First-principles data

r2SCAN gives VAsO4 in P21/c a mean on site force constant (V) of 286 N/m, a mean on site force constant (As) of 726 N/m and a mean on site force constant (O) of 268 N/m.